First-principles data

| crystal | symmetry | theory | remark | B0 [GPa] | experimental value |
|---|---|---|---|---|---|
| LiAgSb2O4 | Pm | SevenNet-l3i5 (machine-learned potential) | doubtful: it relaxed to a cell whose proportions differ from the given one's by over 8% | 19 | - |
| AgTlO2 | R-3m | PBEsol | - | 102 | - |
| YRuRhSn | F-43m | PET-MAD-S 1.6 (machine-learned potential) | - | 146 | - |
| AgLiCdSiSe2S2 | P1 | PET-OMAD-S+D3(BJ) (machine-learned potential) | - | 53 | - |
| Fe2CoPtNi2 | P4mm | MACE-MPA-0 (machine-learned potential) | - | 189 | - |
| BaAgF6 | C2/m | SevenNet-0 (machine-learned potential) | doubtful | 51 | - |
| CuAgAu2Ga4O8 | C2/m | MACE-MPA-0 (machine-learned potential) | - | 125 | - |
| W | - | EAM (force field) | - | 308 | bulk modulus 311 GPa (293 K) |
| Hf2FeNi6 | C2/m | MACE-MPA-0 (machine-learned potential) | - | 176 | - |
| V2RhPd2 | I4/mmm | PET-OMat-S (machine-learned potential) | - | 188 | - |
| K10PdPtAg2O4 | I4/mmm | SevenNet-0 (machine-learned potential) | - | 19 | - |
| BaAu2ZnIn | I-4m2 | PET-OMat-S (machine-learned potential) | - | 52 | - |
| K3ScTa2O9 | P-3m1 | HSE12s | - | 158 | - |
| HfZr2N | Immm | MACE-MPA-0 (machine-learned potential) | - | 121 | - |
| Mg2Sc2RhAg3 | I4/mmm | PET-MAD-S 1.6 (machine-learned potential) | - | 82 | - |
| SrMnRhGe2 | I-4m2 | PBEsol | - | 89 | - |